DFT results

delafossite CuAlO2 (R-3m) was studied in DD-r2SCANH with spin-orbit coupling, where its lowest direct band-to-band transition energy minus band gap in DD-r2SCANH equals 0.44 eV.

Y4Ni4H (P1) (spin-restricted) was studied in r²SCAN, where its computed band-gap energy equals 0.00 eV.